Computed values

Compound	Case	Method	Remark	Result
dissociation of adsorbed BBB into adsorbed B2 and B on Ru(10-15)	-	RPBE//rev-vdW-DF2	not checked against measurements	reaction energy (each species adsorbed separately) 0.33 eV
D0a Ni3Ta	r2SCAN structure, axes a < c < b	LAK	-	ballistic conductance per area (across the (111) plane) 0.532 ×10¹⁵ S/m²
Al_Mo substitutional defect at the coincidence-site interface of tetragonal-phase MoSi2(110) and Ti-terminated TiN(111)	one solute atom per 0.71 nm², matched at 4:9 surface cells, rotated by 0.1°, TiN strained by 0.9% and 0.6%	DFT-PBEsol	the same calculation in r2SCAN missed its lab check; an idealized interface, with no sites tried inside the TiN; the conductor would break within itself first	Rice-Wang change in the work of separation per solute atom (negative if embrittling) (solute on the MoSi2 fracture surface) -1.06 eV
reactant-side complex on the gas-phase pathway from HfCl4 + Si(OH)(NH2)3 to Hf(OSi(NH2)3)Cl3 + HCl	singlet; second reactant: a molecular model of a silanol on nitride; surface modeled: silicon nitride	ωB97X-D3(BJ)	-	H-Cl distance (bond that the reaction forms) 3.15 Å; H-Cl Mayer bond order (bond that the reaction forms) 0.00